Al₂S₃ (R-3c)
functional: PBEsol, with HSE06's band energies
acoustic phonons' share of the electrons' resistance, to the nearest 5%: 0.00 %
momentum relaxation time of electrons: 38 fs
electron mobility from full matrix elements, along the best axis: 160 cm²/(V s)
size of the Seebeck coefficient with 10¹⁸ electrons per cm³, by that model: 400 μV/K
electrons' density-of-states mass on HSE06's bands: 0.77 mₑ
electron mobility in the basal plane, where the crystal is tetragonal, trigonal or hexagonal: 130 cm²/(V s)

BaO3 (Aea2)
functional: PBEsol, with HSE06's band energies
acoustic phonons' share of the electrons' resistance, to the nearest 5%: 5 %
momentum relaxation time of electrons: 5 fs
electron mobility from full matrix elements, along the best axis: 8 cm²/(V s)
size of the Seebeck coefficient with 10¹⁸ electrons per cm³, by that model: 470 μV/K
electrons' density-of-states mass on HSE06's bands: 1.13 mₑ
weighted electron mobility, the mobility times the density-of-states mass to the power 3/2: 8 cm²/(V s)